First-principles data

formula & space group & system & functional & remark & cleaving energy [J/m^2] \\
\hline
SiSbTe3 & R-3 & sheet, 4 layers & rVV10 & - & 0.4 \\
GeI2 & P-3m1 & nanosheet, 2L & rev-vdW-DF2 & - & 0.2 \\
titanium sulfide TiS2 & C2/m & nanosheet, 4L & LDA & - & 0.4 \\
titanium telluride TiTe2 & P63mc & nanosheet, 4L & rVV10 & - & 0.5 \\
Tl2O2ClBr & Pmm2 & nanosheet, 3L & HSE06+D3 & - & 0.2 \\
WSeTe & C2/m & nanosheet, 2L & r²SCAN+D3(BJ) & - & 0.4 \\
zirconium tin selenide ZrSn3Se8 & P2/m & nanosheet, 1-layer & HSE06+D3 & - & 0.2 \\
orthorhombic SiAs2 & Pbam & nanosheet, 2L & PET-OMat-S+D3(BJ) (machine-learned potential) & - & 0.4 \\
LuOBr & R-3m & sheet, 2 layers & optB88-vdW & - & 0.3 \\
thallium fluoride TlF & Pbcm & nanosheet, 1-layer & LDA & doubtful & 0.3 \\
manganese nickel sulfide MnNiS4 & C2/m & nanosheet, 2L & r²SCAN+rVV10 & - & 0.4 \\
Hf2ZrS4Se2 & C2 & nanosheet, 1-layer & r²SCAN+D3(BJ) & - & 0.3 \\
manganese nickel oxide Mn2NiO8 & P-3 & nanosheet, 1-layer & rVV10 & - & 0.3 \\
Hf4SSe6Te & Cm & nanosheet, 2L & rVV10 & - & 0.4 \\
In2Ga2Se3Te & Pm & sheet, 1 layer & rVV10 & - & 0.3 \\
hafnium sulfide HfS2 & R-3m & nanosheet, 2L & r²SCAN+D3(BJ) & - & 0.3 \\